Simulation summary

Within B2GP-PLYP-D3(BJ)//ωB97X-D3(BJ), gaseous NSi2H6 (name: disilylaminyl radical) is found to have an adiabatic electron affinity of 2.94 eV.

gaseous GeF(NH2)3 (name: triaminofluorogermane) was studied in CCSD(T)//ωB97X-D3(BJ) (remark: not checked against measurements; the ion is at best metastable), where its adiabatic electron affinity equals -0.54 eV and its anion vertical detachment energy equals 1.64 eV.

Within PBE0-D3(BJ)//ωB97X-D3(BJ), gaseous Si(GeH3)(OMe)3 (name: (germyl)trimethoxysilane) (remark: not checked against measurements; the ion is at best metastable) is found to have an adiabatic electron affinity of -0.45 eV and an anion vertical detachment energy of 0.95 eV.

gaseous InMe3(thf) (name: trimethyl(tetrahydrofuran)indium) was studied in r²SCAN-D4//ωB97X-D3(BJ) (remark: not checked against measurements; the ion is at best metastable; a dipole-bound anion wouldn't show in this basis), where its adiabatic electron affinity (the anion is in loosely held pieces) equals 0.01 eV.

Within r²SCAN-D4//ωB97X-D3(BJ), gaseous GaMe2(iPr) (name: isopropyldimethylgallium) (remark: not checked against measurements; the ion is at best metastable) is found to have an adiabatic electron affinity of 0.10 eV and an anion vertical detachment energy of 0.82 eV.

Within PBE0-D3(BJ)//ωB97X-D3(BJ), gaseous BH3(PH3) (name: trihydrido(phosphine)boron) (remark: not checked against measurements; the ion is at best metastable; a dipole-bound anion wouldn't show in this basis) is found to have an adiabatic electron affinity (the anion is in loosely held pieces) of -0.20 eV.

gaseous Ni(dmap) (name: (1-dimethylamino-2-propoxo)nickel) was studied in B2GP-PLYP-D3(BJ)//ωB97X-D3(BJ) (remark: not checked against measurements; spin-contaminated; an electronic state is unsure; a ground state's spin is unsure), where its adiabatic electron affinity equals 0.52 eV.

gaseous FeO(OH)2 (name: dihydroxooxoiron) was studied in B2GP-PLYP-D3(BJ)//ωB97X-D3(BJ) (remark: not checked against measurements; the double hybrid and the other functionals disagree; spin-contaminated), where its adiabatic electron affinity equals 3.65 eV.

gaseous SnMe3F (name: fluorotrimethyltin) was studied in r²SCAN-D4//ωB97X-D3(BJ) (remark: not checked against measurements; the ion is at best metastable; a dipole-bound anion wouldn't show in this basis), where its adiabatic electron affinity equals -0.08 eV.

gaseous Ti(SiMe3)Cl2 (name: dichloro(trimethylsilyl)titanium) was studied in ωB97M-V//ωB97X-D3(BJ) (remark: not checked against measurements), where its adiabatic electron affinity equals 2.03 eV.

gaseous LaCl2(SMe2) (name: dichloro(dimethyl sulfide)lanthanum) was studied in ωB97M-V//ωB97X-D3(BJ) (remark: not checked against measurements; a ground state's spin is unsure), where its adiabatic electron affinity equals 0.76 eV.

gaseous CF2ClCF2Cl (name: 1,2-dichlorotetrafluoroethane) was studied in ωB97M-V//ωB97X-D3(BJ) (remark: not checked against measurements), where its adiabatic electron affinity (the anion is much stretched) equals 0.72 eV and its anion vertical detachment energy (the anion is much stretched) equals 3.10 eV.

Within PBE0-D3(BJ)//ωB97X-D3(BJ), gaseous Ni(CO)2(SMe2) (name: dicarbonyl(dimethyl sulfide)nickel) (remark: not checked against measurements; the double hybrid and the other functionals disagree; more diffuse functions might bind the anion more) is found to have an adiabatic electron affinity of 0.32 eV and an anion vertical detachment energy of 0.41 eV.

Within ωB97M-V//ωB97X-D3(BJ), gaseous WCl4(OMe2) (name: tetrachloro(dimethyl ether)tungsten) (remark: not checked against measurements) is found to have an adiabatic electron affinity of 2.05 eV.

Within r²SCAN-D4//ωB97X-D3(BJ), gaseous CF2BrCF2Br (name: 1,2-dibromotetrafluoroethane) (remark: not checked against measurements) is found to have an adiabatic electron affinity of 1.61 eV and an anion vertical detachment energy of 3.04 eV.

gaseous HfCp2Me (name: bis(cyclopentadienyl)(methyl)hafnium) was studied in r²SCAN-D4//ωB97X-D3(BJ) (remark: not checked against measurements; more diffuse functions might bind the anion more), where its adiabatic electron affinity equals 0.16 eV and its anion vertical detachment energy equals 0.20 eV.

Within r²SCAN-D4//ωB97X-D3(BJ), gaseous MoF3 (name: molybdenum trifluoride) (remark: not checked against measurements; a ground state's spin is unsure) is found to have an adiabatic electron affinity of 1.17 eV and an anion vertical detachment energy of 2.23 eV.

Within r²SCAN-D4//ωB97X-D3(BJ), gaseous Rh(PMe3) (name: (trimethylphosphine)rhodium) (remark: not checked against measurements; more diffuse functions might bind the anion more; the ion is at best metastable) is found to have an adiabatic electron affinity of 0.47 eV and an anion vertical detachment energy of 0.54 eV.

gaseous MoO2Br (name: bromodioxomolybdenum) was studied in B2GP-PLYP-D3(BJ)//ωB97X-D3(BJ) (remark: not checked against measurements; a ground state's spin is unsure), where its adiabatic electron affinity equals 2.35 eV.

gaseous InCl(SMe) (name: chloro(methanethiolato)indium) was studied in ωB97M-V//ωB97X-D3(BJ) (remark: not checked against measurements), where its adiabatic electron affinity equals 2.83 eV.

Within ωB97M-V//ωB97X-D3(BJ), gaseous SnMe3(OiPr) (name: isopropoxotrimethyltin) (remark: not checked against measurements; the ion is at best metastable) is found to have an adiabatic electron affinity of -0.32 eV and an anion vertical detachment energy of 1.39 eV.

Within B2GP-PLYP-D3(BJ)//ωB97X-D3(BJ), gaseous AlMe2(NHtBu) (name: (tert-butylamido)dimethylaluminium) (remark: not checked against measurements; the ion is at best metastable) is found to have an adiabatic electron affinity of -0.29 eV and an anion vertical detachment energy of 0.41 eV.

Within B2GP-PLYP-D3(BJ)//ωB97X-D3(BJ), gaseous SbH(NHMe)2 (name: hydridobis(methylamido)antimony) (remark: not checked against measurements; the ion is at best metastable) is found to have an adiabatic electron affinity of -0.29 eV and an anion vertical detachment energy of 0.84 eV.

Within ωB97M-V//ωB97X-D3(BJ), gaseous GeMe2(OtBu) (name: (tert-butoxo)dimethylgermanium) (remark: not checked against measurements) is found to have an adiabatic electron affinity of 1.60 eV.